Computed values

The (11-20) surface of Cr3N in P6322 (4.6 Å film) was studied in PBEsol+DMFT, where its maximum PM-phase persistent d-shell moment equals 1.829 μB and its instantaneous d-shell moment (maximum over sites) equals 2.767 μB.
Ga2InMgRu8Fe4 in I4/mmm was studied in PBEsol+DMFT, where its maximum PM-phase persistent d-shell moment equals 2.571 μB and its instantaneous d-shell moment (maximum over sites) equals 2.806 μB.
Within PBEsol+DMFT, As substituting for Se (site 1 of 2) in MnSe in R-3m (1 in 12) (remark: not the ground state) is found to have a maximum PM-phase persistent d-shell moment of 4.163 μB and an instantaneous d-shell moment (maximum over sites) of 4.238 μB.
Within PBEsol+DMFT, S incorporated on the Se sublattice (site 2 of 3) in V2NiSe6 in C2/m (1 out of 18) is found to have a maximum PM-phase persistent d-shell moment of 0.144 μB and an instantaneous d-shell moment (maximum over sites) of 1.809 μB.
Within PBEsol+DMFT, NbTaC2 in P-6m2 is found to have a maximum PM-phase persistent d-shell moment of 0.018 μB and an instantaneous d-shell moment (maximum over sites) of 1.660 μB.
Ga3Fe2(0001) surface in P-3m1 (thickness t = 4.9 Å) was studied in PBEsol+DMFT, where its maximum PM-phase persistent d-shell moment equals 1.570 μB, its instantaneous d-shell moment (maximum over sites) equals 2.185 μB and its quasiparticle mass enhancement 1/Z equals 4.147.
The (101) surface of Co2CuAl4 in I4/mmm (11.0 Å film) was studied in PBEsol+DMFT, where its maximum PM-phase persistent d-shell moment equals 1.233 μB, its instantaneous d-shell moment (maximum over sites) equals 1.683 μB and its quasiparticle mass enhancement 1/Z equals 2.152.
Within PBEsol+DMFT, Hf2Zr2FeNiAs2 in Pm is found to have a maximum PM-phase persistent d-shell moment of 0.318 μB, an instantaneous d-shell moment (maximum over sites) of 1.786 μB and a quasiparticle mass enhancement 1/Z of 1.151.
Within PBEsol+DMFT, VMn2S4(001) surface in C2/m (thickness t = 5.2 Å) is found to have a maximum PM-phase persistent d-shell moment of 2.522 μB and an instantaneous d-shell moment (maximum over sites) of 2.977 μB.
Within PBEsol+DMFT, the (110) surface of TaMnCo2 in Fm-3m (8.3 Å film) is found to have a maximum PM-phase persistent d-shell moment of 3.753 μB and an instantaneous d-shell moment (maximum over sites) of 3.873 μB.
Sc incorporated on the vanadium sublattice in 1T-VSe2 in P-3m1 (1 out of 9) was studied in PBEsol+DMFT, where its maximum PM-phase persistent d-shell moment equals 0.678 μB and its instantaneous d-shell moment (maximum over sites) equals 1.956 μB.
Within PBEsol+DMFT, Ga incorporated on the Si sublattice in Fe2TbSi2 in I4/mmm (1 out of 10) (remark: not the ground state) is found to have a maximum PM-phase persistent d-shell moment of 0.548 μB and an instantaneous d-shell moment (maximum over sites) of 1.779 μB.
Within PBEsol+DMFT, V4MoSSe9 in R3m is found to have a maximum PM-phase persistent d-shell moment of 0.648 μB and an instantaneous d-shell moment (maximum over sites) of 1.901 μB.
Within PBEsol+DMFT, MoWTi2C3 in P1 is found to have a maximum PM-phase persistent d-shell moment of 0.062 μB and an instantaneous d-shell moment (maximum over sites) of 1.736 μB.
Within PBEsol+DMFT, Ru substituting for Ge in α-GeTe in R3m (1 in 16) is found to have a maximum PM-phase persistent d-shell moment of 0.000 μB and an instantaneous d-shell moment (maximum over sites) of 1.256 μB.
Within PBEsol+DMFT, FeCo2Ga in Fm-3m is found to have a maximum PM-phase persistent d-shell moment of 2.601 μB and an instantaneous d-shell moment (maximum over sites) of 2.802 μB.